Calculated properties

Formula; Space group; Case; Theory; Remark; Enthalpy of formation [eV per atom]
ordered Pd₂Te₀.₅S₀.₅; P6̄m2; 1 + 1 superlattice; optPBE-vdW; -; -0.1
GeHfO₃; R3m; -; DFT (LDA); doubtful: it includes the strain energy of another functional's geometry; -2.8